Formula, Space group, Theory, net magnetization [Bohr magnetons per atom]
tetragonal Mg1 Te4 Zn3, "I-42m, tetragonal", r2SCAN+rVV10, 0.00
rhombohedral Cd15 Na2 Sr2, "R-3m, rhombohedral", DFT (r2SCAN), 0.00